Computed values

According to r²SCAN, a Zn atom (bonded to 4 O; 3.51 Å from the defect) at an O vacancy with one H 2.2 Å away (charge -1; as H on metal; the missing O was bonded to 2 In and 1 Zn; the metals nearest to the vacant site are Zn at 1.7 Å, In at 1.7 Å, In at 1.9 Å, Zn at 3.1 Å and Zn at 3.5 Å) in amorphous indium zinc oxide with an atomic In:Zn ratio of 1:1 (remark: such values missed their lab check; a learned potential made the glass; it may ionize in a larger cell; metals trap two of the electrons, and in HSE06 such forms are almost never as stable as charge +1) has a ⁶⁷Zn NQCC (C_Q) of 20.7 MHz and an asymmetry η$_{Q}$ of the quadrupole coupling tensor of 0.59.
At the LAK on r2SCAN geometries level, a Zn atom (bonded to 4 O; 3.73 Å from the defect) at an O vacancy (charge 0; the missing O was bonded to 2 In and 1 Ga; nearest metals In at 1.3 Å, In at 1.8 Å, Ga at 2.9 Å, Zn at 3.3 Å and Zn at 3.5 Å) in amorphous In-Ga-Zn oxide (In:Ga:Zn = 1:3:2) (remark: such values missed their lab check; a learned potential made the glass) shows a ⁶⁷Zn NQCC (C_Q) of 28.7 MHz.
At the HSE06 on r2SCAN geometries level, a Zn atom (bonded to 4 O; 3.12 Å from the defect) at an O vacancy (charge +2; the missing O was bonded to 2 In and 1 Ga; nearest metals Ga at 2.0 Å, In at 2.4 Å, In at 2.4 Å, Zn at 3.1 Å and Ga at 3.3 Å) in a-In–Ga–Zn–O with cation ratio In:Ga:Zn = 2:1:2 (remark: such values missed their lab check; a learned potential made the glass) shows a ⁶⁷Zn NQCC (C_Q) of 16.8 MHz.
According to r²SCAN, a Zn atom (bonded to 4 O at 1.95 to 2.09 Å) in amorphous Ga-Zn oxide (Ga:Zn = 1:5) (defect-free, quenched sample 7) (remark: such values missed their lab check; a learned potential made the glass; the sign means little, as η is near 1) has a ⁶⁷Zn NQCC (C_Q) of 17.3 MHz and an asymmetry η$_{Q}$ of the quadrupole coupling tensor of 0.95.
At the LAK on r2SCAN geometries level, a Zn atom (bonded to 4 O; 3.13 Å from the defect) at interstitial H (charge -1; as a hydroxyl; nearest metals Zn at 2.4 Å, Zn at 2.4 Å, Ga at 2.6 Å, In at 2.7 Å and Ga at 3.0 Å) in a-In–Ga–Zn–O with cation ratio In:Ga:Zn = 1:3:6 (remark: such values missed their lab check; a learned potential made the glass; metals trap two of the electrons, and in HSE06 such forms are almost never as stable as charge +1; includes a lasting rearrangement of the glass) shows a ⁶⁷Zn NQCC (C_Q) of 18.0 MHz.
At the LAK on r2SCAN geometries level, a Zn atom (bonded to 5 O; to 4 O without the defect; 2.43 Å from the defect) at interstitial H (charge +1; as a hydroxyl; nearest metals Zn at 2.4 Å, Zn at 2.4 Å, Zn at 2.5 Å, Zn at 2.7 Å and In at 2.7 Å) in amorphous In-Ga-Zn oxide (In:Ga:Zn = 1:1:4) (remark: such values missed their lab check; a learned potential made the glass) shows a ⁶⁷Zn NQCC (C_Q) of 15.9 MHz.
According to r²SCAN, a Zn atom (bonded to 4 O at 1.91 to 2.08 Å) in a-In–Ga–Zn–O with cation ratio In:Ga:Zn = 1:4:1 (melt-quench model no. 7, without defects) (remark: such values missed their lab check; a learned potential made the glass) has a ⁶⁷Zn NQCC (C_Q) of 49.3 MHz and an asymmetry η$_{Q}$ of the quadrupole coupling tensor of 0.20.
At the HSE06 on r2SCAN geometries level, a Zn atom (bonded to 4 O; 3.37 Å from the defect) at interstitial H (charge -1; as H on metal; nearest metals Zn at 1.6 Å, Zn at 1.7 Å, Zn at 2.4 Å, Zn at 2.5 Å and In at 3.1 Å) in amorphous In-Zn oxide (In:Zn = 1:5) (remark: such values missed their lab check; a learned potential made the glass; usually not the lowest form at this charge) shows a ⁶⁷Zn NQCC (C_Q) of -10.1 MHz.
At the HSE06 on r2SCAN geometries level, a Zn atom (bonded to 4 O; 3.38 Å from the defect) at an O vacancy holding two H (charge 0; as two H on metals; the missing O was bonded to 1 In, 1 Ga and 1 Zn; nearest metals Zn at 1.8 Å, Ga at 2.1 Å, In at 2.6 Å, Ga at 3.1 Å and Ga at 3.2 Å) in a-In–Ga–Zn–O with cation ratio In:Ga:Zn = 1:2:1 (remark: such values missed their lab check; a learned potential made the glass) shows a ⁶⁷Zn NQCC (C_Q) of 44.3 MHz.
At the HSE06 on r2SCAN geometries level, a Zn atom (bonded to 4 O at 1.92 to 2.02 Å) in amorphous gallium zinc oxide with an atomic Ga:Zn ratio of 1:2 (melt-quench model no. 6, without defects) (remark: such values missed their lab check; a learned potential made the glass) shows a ⁶⁷Zn NQCC (C_Q) of 18.1 MHz.
According to LAK on r2SCAN geometries, a Zn atom (neighbours O at 1.92, 2.11 and 2.14 Å; H at 1.57 Å; nearest metal Ga at 2.85 Å; 1.57 Å from the defect) at an O vacancy holding one H (charge -1; as H on metal; the missing O was bonded to 1 Ga and 2 Zn; nearest metals Zn at 1.5 Å, Zn at 2.1 Å, Ga at 2.7 Å, Ga at 2.9 Å and Ga at 3.4 Å) in amorphous gallium zinc oxide with an atomic Ga:Zn ratio of 1:1 (remark: such values missed their lab check; a learned potential made the glass; metals trap two of the electrons) has a ⁶⁷Zn NQCC (C_Q) of -31.9 MHz and an asymmetry η$_{Q}$ of the quadrupole coupling tensor of 0.67.
At the HSE06 on r2SCAN geometries level, a Zn atom (bonded to 4 O at 1.97 to 2.03 Å) in a-In–Ga–Zn–O with cation ratio In:Ga:Zn = 5:1:6 (melt-quench model no. 6, without defects) (remark: such values missed their lab check; a learned potential made the glass) shows a ⁶⁷Zn NQCC (C_Q) of -8.6 MHz.